| compound | space group | system | measured | method | remark | result |
|---|---|---|---|---|---|---|
| CoCu | R-3m | - | - | PET-OMat-S (machine-learned potential) | - | average volume per atom 11.3 Å³/atom |
| Pb3Ge8Si3 | Cm | - | - | DFT (PBE) | - | average volume per atom 26.4 Å³/atom |
| niobium(IV) oxide (001) | C2/m | film 12.6 angstroms in thickness | - | DFT (PBEsol) | - | surface energy σ 0.94 J/m² |
| Pb₄Te₃Se | Pm3̄m | - | - | rev-vdW-DF2 | doubtful: it includes the strain energy of another functional's geometry | formation energy referenced to the Fm3̄m phases of PbSe and PbTe 24.44 meV per atom |
| gallium aluminum antimonide (GaAlSb₂) | Pmc2₁ | (010) surface, film 15.0 angstroms in thickness | - | DFT (PBEsol) | - | calculated band-gap energy 0.57 eV |
| Al₅P₂As₃ (100) | I4̄m2 | film 7.9 angstroms in thickness | - | WC | - | electron affinity χ 4.25 eV |
| GeSi2N4 | P21/m | (010) surface, 4.4 Å film | - | PBE0@PBE | - | calculated direct band gap 2.790 eV |
| Zn₃S₂Se | Cm | neutral zinc vacancy defect (site 1 of 6), 36 atoms per supercell, pure elements as reference | - | r2SCAN meta-GGA | doubtful: it includes the strain energy of another functional's geometry | defect formation enthalpy ΔHf 4.24 eV |
| In₂GaSbAs₂ | P3m1 | neutral native arsenic interstitial, 36 atoms per supercell, pure elements as reference | - | PBE+D3(BJ) | doubtful: it includes the strain energy of another functional's geometry | defect formation enthalpy ΔHf 2.31 eV |
| cadmium zinc oxide (CdZn₅O₆) | P3m1 | - | - | DFT-LDA | - | a 3.223 angstrom; lattice constant c 15.92 angstrom |
| cadmium indium oxide | I4₁/amd | fluorine at the oxygen position, on 1 of 16 sublattice sites | - | PBEsol+D3 | doubtful: it includes the strain energy of another functional's geometry | substitution energy E_sub -0.56 eV |
| FeTeS | Pmn2₁ | - | - | r2SCAN meta-GGA | - | directional harmonic mean hole mass ⟨1/mh*⟩⁻¹ 0.597 m0 |
| stannous tungstate | I4₁md | - | - | r2SCAN meta-GGA | - | a 6.656 angstrom; lattice constant c 6.502 angstrom |
| barium strontium platinum arsenide (BaSrPt₂As₂) | P3̄m1 | potassium at the barium position, on 1 of 4 sublattice sites | - | DFT (PBE) | doubtful | density of states within about 0.4 eV of the Fermi energy 0.522 states/eV per atom |
| IrO2 | Pa-3 | (001) surface, 4.9 Å film | - | revPBE | - | vacuum work function 5.27 eV |
| rutile-type ruthenium oxide | - | tungsten at the ruthenium position, on 1 of 8 sublattice sites | - | DFT (PBE) | - | density of states within about 0.4 eV of the Fermi energy 0.644 states/eV per atom |
| 6H-carborundum | - | phosphorus at the silicon position (site 2 of 3), on 1 of 24 sublattice sites | undoped SiC (6H, P63mc): band gap = 2.86 eV (300 K) | DFT (PBE) | - | calculated widest DOS gap near the Fermi level EF 1.629 eV; calculated energy of the lowest unoccupied state relative to the highest occupied state 0.000 eV |
| sodium aluminum oxide (Na₇Al₃O₈) | P1̄ | - | - | PBE0+D3(BJ) | - | calculated widest DOS gap near the Fermi level EF 5.252 eV; calculated energy of the lowest unoccupied state relative to the highest occupied state 5.252 eV |
| CV₂ (010) | Pbcn | film 11.5 angstroms in thickness | - | DFT (PBE) | - | surface energy σ 3.36 J/m² |
| hafnium zirconium titanium oxide (HfZrTi₂O₈) | Pm | neutral hydrogen in an interstitial position, 24-atom supercell | - | DFT (PBEsol) | - | maximum host-atom displacement 0.147 angstrom |
| dreyerite (bismuth orthovanadate) | - | (110) surface, film 5.2 angstroms in thickness | - | vdW-DF | doubtful: it includes the strain energy of another functional's geometry | surface energy σ 0.61 J/m² |
| Mo₂SeSTe₂ | - | free-standing 2D crystal | - | HSE06 hybrid DFT | - | calculated band-gap energy 1.81 eV |
| Sn₂Si₄C₃Ge₃ | P3m1 | neutral silicon vacancy defect (site 2 of 4), 36 atoms per supercell, pure elements as reference | - | PET-OMat-S (machine-learned potential) | - | defect formation enthalpy ΔHf 1.92 eV |
| L12 Au₃Cu (111) | - | film 6.9 angstroms in thickness | - | PW91 | - | density of states within about 0.2 eV of the Fermi energy 0.428 states/eV per atom |
| ZnCdGe₂P₄ | I4̄ | - | - | DFT-LDA | - | average volume per atom 20.4 Å³/atom |
| niobium(IV) pyrophosphate | Pa3̄ | - | - | DFT (PBEsol) | doubtful | density of states within about 0.4 eV of the Fermi energy 0.423 states/eV per atom |
| In2GaAlSb4 | Cm | (010) surface, 9.1 Å film | - | DFT (PBE) | - | ionisation energy 4.64 eV |
| Zn₂SSe | R3m | - | - | DFT (PBE) | - | calculated band-gap energy 1.55 eV |
| indium gallium sulfide (InGaS₂) | P6̄m2 | tin at the gallium position, on 1 of 8 sublattice sites | - | DFT-LDA | doubtful: it includes the strain energy of another functional's geometry | substitution energy E_sub 1.47 eV |
| Ga2AlAsSb2 | P3m1 | - | - | PET-OMAD-S (machine-learned potential) | - | B0 53 GPa |
| Al2O3 | R-3 | neutral Al vacancy (site 1 of 3), 70-atom cell | - | DFT (PBEsol) | - | total magnetic moment per cell 3 μ_B; largest local magnetic moment (spin contribution) 0.277 μ_B |
| intermetallic Li₄Ag₂InBi | R3m | neutral bismuth-on-lithium antisite defect (site 4 of 4), 32 atoms per supercell, pure elements as reference | - | r2SCAN meta-GGA | doubtful: it includes the strain energy of another functional's geometry | defect formation enthalpy ΔHf 1.57 eV |